DFT results

[r²SCAN] V-Fe-Ni-Ga compound VFeNiGa [I-4m2, no. 119]: average Bader volume of V = 9.9 Å3, average Bader volume of Fe = 12.5 Å3, average Bader volume of Ni = 12.8 Å3, average Bader volume of Ga = 12.8 Å3
[r²SCAN] Sc-Cu compound Sc3Cu [Immm, no. 71]: unscreened Drude plasma energy = 3.28 eV, minimum Drude plasma frequency over polarization directions = 2.94 eV, energy of the lowest plasmon mode = 12.87 eV, quasi-static Q_LSPR (−ε1/ε2) at 633 nm = 0.05, solar absorptance of an opaque sample = 44 %, T_lum (film thickness 10 nm) = 32 %
[r2SCAN+rVV10] MgKAsI6 [P312, no. 149]: conduction-band effective mass = 1.20 mₑ
[r²SCAN] Mg-Au-Bi compound Mg5Au4Bi [P4/mmm, no. 123]: calculated band gap in the presence of spin-orbit coupling = 0.00 eV
[r²SCAN] Y-Cu-Zn compound YCu2Zn2 [P4/nmm, no. 129]: abs. cross section per particle volume (small sphere in water, 400–700 nm) = 32 μm²/μm³, abs. cross section per particle volume (small sphere in water, 700–1350 nm) = 2.2 μm²/μm³
[r2SCAN+rVV10] SrAlAs (strontium aluminum arsenide) [Pnma, no. 62]: electron occupation of the 3p subshell per aluminum atom = 2.2, electron occupation of the 4s subshell per arsenic atom = 1.6, normalized first moment of the occupied As 4s projected density of states about EF = -11.30 eV, electron occupation of the 4p subshell per arsenic atom = 4.4, normalized first moment of the occupied As 4p projected density of states about EF = -2.92 eV
[r²SCAN] Tl2V8O21 [C2/m]: bandgap (r2SCAN, SOC not included) = 1.35 eV
[r²SCAN] La2MgNi3P4 (lanthanum magnesium nickel phosphide) [P-4m2, no. 115]: real part ε1 of the complex permittivity for 633 nm light = 5.2, imaginary permittivity ε″ at 633 nm = 14